Relaxed structures from a DFT study of an ordered monolayer of the alkene C10H20 (Ge-H* + R-CH=CH2 → Ge-CH2CH2R*, R = octyl) on Ge(111), with one H on each top Ge atom

They can include metastable forms, forms that only their symmetry keeps from distorting, and reference structures, such as a clean host or a free molecule. Many lattices were held, and may come from another functional. Learned potentials proposed many of the starting structures, and made any amorphous part.

A slab (20 C, 18 Ge and 46 H atoms), relaxed in rev-vdW-DF2 with the first 9 atoms held:
84
Lattice="1.9999 10.3921 0 -3.9999 0 0 0 0 42" pbc="T T F"
H 0 0 1
H -2 3.464 1
H 0 6.928 1
Ge 0 0 2.541
Ge -2 3.464 2.541
Ge 0 6.928 2.541
Ge 0 2.309 3.358
Ge -2 5.773 3.358
Ge 0 9.237 3.358
Ge 0.001 2.293 5.828
Ge -2.009 5.762 5.815
Ge 0.003 9.226 5.818
Ge -1.998 1.136 6.68
Ge -0.012 4.609 6.654
Ge -1.997 8.069 6.653
Ge -0.02 4.613 9.115
Ge -2.002 8.051 9.111
Ge -1.997 1.109 9.152
Ge -2.025 3.442 9.891
Ge -0.001 6.909 9.962
Ge -1.992 10.346 9.98
H -2.061 3.482 11.453
C 0.098 6.996 11.97
C -1.983 10.251 11.989
H 1.16 7.177 12.208
H -0.45 7.911 12.247
H -1.378 1.494 12.272
H 1.354 9.411 12.259
H -0.961 9.966 12.294
H 0.09 4.874 12.436
H 0.304 1.944 12.531
H -1.495 5.633 12.52
C -0.428 1.131 12.703
C -0.428 5.797 12.757
C -0.631 0.933 14.209
C -0.269 5.951 14.281
H -1.418 0.168 14.367
H -1.859 2.706 14.362
H -1.737 7.552 14.441
H 0.792 5.8 14.558
H -0.063 8.103 14.555
H -3.711 0.519 14.664
H -0.176 2.942 14.844
H -0.829 5.134 14.77
C -1.021 2.231 14.914
C -0.746 7.288 14.861
H -2.3 1.388 16.443
C -1.421 2.059 16.379
C -0.84 7.256 16.387
H -2.517 3.923 16.479
H -2.239 8.899 16.564
H -1.551 6.462 16.689
H -0.545 9.372 16.747
H 0.14 6.957 16.81
H -0.609 1.547 16.93
H -0.845 4.035 17.041
C -1.275 8.582 17.011
C -1.743 3.388 17.066
H -3.136 2.625 18.537
C -2.22 3.246 18.511
C -1.419 8.505 18.531
H 0.748 5.147 18.588
H 1.183 10.146 18.727
H -2.146 7.709 18.787
H -3.125 0.219 18.937
H -0.455 8.185 18.972
H -1.461 2.692 19.097
C -2.499 4.591 19.183
H -1.581 5.209 19.159
C -1.86 9.817 19.177
H 0.085 3.862 20.643
C -2.991 4.47 20.626
H 0.003 6.404 20.702
C -2.023 9.722 20.695
H -1.416 0.993 20.921
H 1.236 8.935 20.931
H -3.711 1.443 21.141
H -1.07 9.383 21.143
H -2.246 3.908 21.221
C -0.452 0.65 21.333
C 0.746 5.826 21.279
H -2.333 6.428 21.327
H 0.361 5.718 22.305
H -0.569 0.559 22.425

A slab (20 C, 18 Ge and 46 H atoms), relaxed in rev-vdW-DF2 with the first 9 atoms held:
84
Lattice="1.9999 10.3921 0 -3.9999 0 0 0 0 42" pbc="T T F"
H 0 0 1
H -2 3.464 1
H 0 6.928 1
Ge 0 0 2.541
Ge -2 3.464 2.541
Ge 0 6.928 2.541
Ge 0 2.309 3.358
Ge -2 5.773 3.358
Ge 0 9.237 3.358
Ge -0.012 2.299 5.817
Ge -1.993 5.754 5.829
Ge -0.005 9.224 5.814
Ge -2.016 1.141 6.646
Ge 0.008 4.599 6.683
Ge -2.006 8.07 6.652
Ge -2.008 1.121 9.101
Ge -2.009 8.069 9.111
Ge 0.014 4.57 9.155
Ge -0.009 6.903 9.894
Ge 1.983 10.368 9.945
Ge -1.98 3.412 9.98
H -0.016 6.946 11.456
C -0.226 0.053 11.942
C -1.912 3.324 11.988
H -1.305 0.207 12.109
H -3.732 0.984 12.259
H -2.543 2.471 12.292
H -0.874 3.057 12.256
H 0.643 4.898 12.348
H -2.148 8.318 12.373
H -1.683 5.433 12.459
H -0.626 9.159 12.633
C -2.358 4.591 12.709
C -1.717 9.26 12.76
C -2.425 4.426 14.231
C -2.055 9.37 14.259
H -0.441 1.108 14.423
H 0.881 9.104 14.41
H -3.122 3.599 14.477
H 0.165 6.046 14.481
H -1.435 4.116 14.62
H -2.148 6.512 14.702
H -2.761 0.665 14.756
H -1.474 8.604 14.808
C -3.809 0.341 14.911
C -2.876 5.71 14.927
C -0.138 0.311 16.404
C 0.957 5.585 16.441
H -0.898 2.329 16.537
H 0.874 10.218 16.538
H -0.432 7.233 16.619
H 0.224 4.787 16.667
H -2.087 5.256 16.894
H 1.254 7.683 16.886
H -1.413 10.052 16.931
H -3.193 2.18 16.988
C -0.178 1.682 17.078
C 0.508 6.893 17.097
C -0.584 1.59 18.549
H -1.531 1.019 18.623
C 0.294 6.789 18.607
H -1.517 3.536 18.68
H -1.071 8.46 18.748
H -0.46 6.006 18.817
H 0.17 0.994 19.1
H 1.231 6.444 19.086
H 0.617 8.884 19.05
C -0.766 2.941 19.238
H 0.177 3.519 19.186
C -0.147 8.106 19.246
H -2.134 2.207 20.736
C -1.21 2.812 20.696
H -2.214 4.741 20.831
C -0.397 8.006 20.751
H -1.171 7.24 20.939
H -1.746 9.713 20.895
H -0.048 10.105 21.243
H -0.449 2.24 21.26
H 0.519 7.64 21.251
C -1.449 4.161 21.373
H -0.529 4.766 21.394
C -0.827 9.335 21.372
H -1.795 4.04 22.412
H -1.026 9.238 22.451

A slab (20 C, 18 Ge and 46 H atoms), relaxed in rev-vdW-DF2 with the first 9 atoms held:
84
Lattice="1.9999 10.3921 0 -3.9999 0 0 0 0 42" pbc="T T F"
H 0 0 1
H -2 3.464 1
H 0 6.928 1
Ge 0 0 2.541
Ge -2 3.464 2.541
Ge 0 6.928 2.541
Ge 0 2.309 3.358
Ge -2 5.773 3.358
Ge 0 9.237 3.358
Ge -0.003 2.327 5.833
Ge -1.993 5.743 5.828
Ge -0.007 9.245 5.801
Ge -2.009 8.067 6.581
Ge -2.005 1.16 6.653
Ge 0.008 4.625 6.748
Ge -1.998 8.03 9.008
Ge -2.008 1.139 9.114
Ge 0.008 4.61 9.259
Ge -2.011 10.319 9.833
Ge 0 6.989 9.958
Ge -1.986 3.408 10.053
H -2.035 10.208 11.392
C -0.132 7.468 11.917
C -1.86 3.235 12.06
H -1.174 7.802 12.064
H 0.507 8.358 12.06
H -1.769 1.074 12.26
H -3.402 1.727 12.327
H -0.794 3.378 12.306
H -2.407 4.089 12.49
H -0.339 5.444 12.62
C -2.365 1.92 12.651
H -2.717 6.106 12.832
C 0.209 6.36 12.904
C -2.325 1.898 14.183
H -3.739 0.263 14.324
C -0.142 6.684 14.362
H -1.153 7.135 14.401
H -1.302 2.136 14.535
H -0.053 10.159 14.497
H -2.975 2.706 14.571
C -2.774 0.561 14.778
H -0.77 4.668 14.762
H 0.548 7.453 14.762
H 0.898 4.994 15.238
C -0.12 5.43 15.237
C -2.926 0.613 16.299
H 1.724 9.315 16.42
H -3.663 1.4 16.556
C -0.588 5.637 16.677
H -1.542 6.2 16.676
H -1.97 0.937 16.755
H -1.507 3.692 16.85
H -0.588 8.913 16.76
C -1.364 9.684 16.932
H 0.138 6.27 17.225
H 0.166 3.743 17.415
C -0.784 4.312 17.417
C -1.642 9.811 18.43
H -0.445 0.166 18.585
H 1.104 8.051 18.554
C -1.28 4.468 18.854
H -2.203 5.081 18.859
H -0.747 10.223 18.935
H -2.309 2.568 18.957
H -1.212 7.768 19.011
C -2.041 8.496 19.102
H -0.535 5.04 19.441
H -0.638 2.513 19.529
C -1.557 3.132 19.544
C 1.579 8.659 20.575
H 0.37 6.85 20.704
H 0.738 9.374 20.651
C -2.049 3.276 20.985
H -2.953 3.913 20.996
H -3.113 1.375 21.069
H -1.579 9.123 21.122
C 1.195 7.341 21.245
H -1.956 6.638 21.26
C -2.356 1.932 21.645
H -1.289 3.819 21.579
H -1.454 1.302 21.702
H 0.867 7.494 22.286
H -2.741 2.06 22.67

A slab (10 C, 12 Ge and 24 H atoms), relaxed in rev-vdW-DF2 with the first 6 atoms held:
46
Lattice="0 6.9281 0 -3.9999 0 0 0 0 42" pbc="T T F"
H 0 0 1
H -2 3.464 1
Ge 0 0 2.541
Ge -2 3.464 2.541
Ge 0 2.309 3.358
Ge -2 5.773 3.358
Ge -3.997 2.31 5.813
Ge -1.999 5.755 5.826
Ge -1.997 1.142 6.629
Ge -3.999 4.604 6.695
Ge -1.999 1.139 9.074
Ge -3.988 4.574 9.171
Ge -3.999 6.921 9.881
Ge -1.988 3.397 9.986
H -3.994 0.118 11.439
H -2.289 5.513 11.927
C -2.058 3.366 11.993
H -3.079 3.044 12.265
H -1.362 2.596 12.372
H -0.678 4.988 12.382
C -1.749 4.761 12.535
H -2.724 0.113 13.6
C -2.116 5.015 14
H -1.047 6.901 14.127
H -3.135 4.633 14.2
C -2.066 6.513 14.32
H -1.442 4.45 14.673
H -3.383 1.845 15.21
H -1.69 1.961 15.698
C -2.496 6.877 15.739
C -2.646 1.457 15.942
H -3.458 6.381 15.969
H -1.766 6.473 16.468
H -0.067 3.691 16.798
H -2.38 3.895 17.276
C -3.085 1.846 17.353
C -3.308 3.348 17.53
H -0.017 1.306 17.608
H -2.327 1.499 18.084
H -0.791 5.571 18.383
C -3.76 3.732 18.939
H -3.112 5.817 18.906
C -0.024 5.229 19.098
H -0.674 3.164 19.192
H -2.993 3.41 19.668
H -0.377 5.477 20.111

A slab (10 C, 12 Ge and 24 H atoms), relaxed in rev-vdW-DF2 with the first 6 atoms held:
46
Lattice="0 6.9281 0 -3.9999 0 0 0 0 42" pbc="T T F"
H 0 0 1
H -2 3.464 1
Ge 0 0 2.541
Ge -2 3.464 2.541
Ge 0 2.309 3.358
Ge -2 5.773 3.358
Ge -0.006 2.285 5.817
Ge -2.001 5.769 5.823
Ge -0.001 4.589 6.637
Ge -2.007 1.145 6.693
Ge -3.99 4.571 9.086
Ge -2.011 1.16 9.173
Ge -0.014 6.864 9.898
Ge -1.986 3.484 9.996
H -0.041 6.742 11.457
C -2.028 3.542 12.017
H -3.532 1.997 12.115
H -1.884 1.396 12.202
H -2.676 4.39 12.305
H -1.01 3.769 12.376
C -2.542 2.212 12.56
H -0.046 0.423 13.85
H -2.365 6.866 14.045
C -2.675 2.074 14.081
C -3.126 0.65 14.424
H -3.404 2.813 14.468
H -1.709 2.3 14.572
H -0.627 5.569 15.455
H -2.939 5.174 15.786
C -3.388 0.357 15.899
C -3.775 5.82 16.119
H -0.193 1.018 16.274
H -2.489 0.597 16.5
H -1.302 3.712 17.037
H -3.615 3.369 17.433
C -0.144 5.464 17.559
C -0.485 3.983 17.736
H -1.005 6.081 17.882
H -3.309 5.732 18.234
H -2.08 1.858 18.621
H -0.403 1.485 19.075
C -0.9 3.61 19.16
C -1.263 2.133 19.309
H -1.759 4.238 19.461
H -0.08 3.864 19.858
H -1.594 1.895 20.332

A slab (10 C, 12 Ge and 24 H atoms), relaxed in rev-vdW-DF2 with the first 6 atoms held:
46
Lattice="0 6.9281 0 -3.9999 0 0 0 0 42" pbc="T T F"
H 0 0 1
H -2 3.464 1
Ge 0 0 2.541
Ge -2 3.464 2.541
Ge 0 2.309 3.358
Ge -2 5.773 3.358
Ge -3.997 2.293 5.821
Ge -1.995 5.772 5.817
Ge -3.994 4.603 6.637
Ge -1.996 1.144 6.686
Ge -3.995 4.644 9.084
Ge -2.002 1.158 9.162
Ge -1.997 3.488 9.907
Ge -0.001 6.923 9.969
H -2.008 3.514 11.475
C -3.986 6.586 11.939
H -0.602 5.677 12.051
H -2.951 6.289 12.181
H -1.522 1.032 12.587
H -3.893 1.686 12.729
C -0.487 0.763 12.868
H -1.939 5.717 14.075
H -0.284 5.126 14.191
C -0.46 0.354 14.358
C -0.987 5.867 14.619
H -3.428 0.432 14.746
H -1.058 1.085 14.935
H -2.534 3.878 15.638
H -0.852 3.406 15.894
C -1.211 5.527 16.091
C -1.649 4.073 16.277
H -1.974 6.206 16.517
H -0.282 5.712 16.664
H -3.201 1.986 17.187
H -1.518 1.585 17.538
C -1.98 3.691 17.719
C -2.362 2.218 17.873
H -2.809 4.326 18.087
H -1.114 3.917 18.371
H -3.974 0.105 18.743
H -2.298 6.625 19.166
C -2.755 1.826 19.298
C -3.144 0.353 19.425
H -3.596 2.464 19.629
H -1.917 2.05 19.984
H -3.463 0.099 20.448
